Calculated properties

AsBa<sub>4</sub>BiO<sub>12</sub>Sb<sub>2</sub> (space group #139), [001] axis strained uniaxially by -1%
functional: PBEsol
average DOS within approximately ±0.4 eV of the Fermi level: 0.077 states/eV per atom
energy relative to the unstrained structure: 1.047 meV per atom
longitudinal stress in uniaxial tension (+) or compression (−): -2.084 GPa

S<sub>2</sub>Se<sub>2</sub>TaW (space group #156), [1-100] axis strained uniaxially by +2.4%
functional: LDA
remark: doubtful: the average over energy may be far from the value at the Fermi level itself, and can even change the other way
average DOS within approximately ±0.4 eV of the Fermi level: 0.354 states/eV per atom

H<sub>12</sub>O<sub>4</sub>P<sub>6</sub>Pd (space group #12)
functional: LDA
average DOS within approximately ±0.4 eV of the Fermi level: 0.137 states/eV per atom

BGaLi<sub>4</sub>Sb<sub>2</sub> (space group #166), at p = 6 GPa
functional: PBEsol
average DOS within approximately ±0.4 eV of the Fermi level: 0.227 states/eV per atom